Calculated properties

According to PET-OMAD-S (machine-learned potential), Au16Al7Ge (Cmmm) (middle pair) has a pair interaction energy E_int (negative values indicate attraction) of -0.024 eV.

According to HSE06 hybrid DFT, monoclinic As2 Ga5 P2 Sb2 Sn1 (Cm) (far configuration) (remark: doubtful: it includes the strain energy of another functional's geometry) has a pair interaction energy E_int (negative values indicate attraction) of -0.109 eV.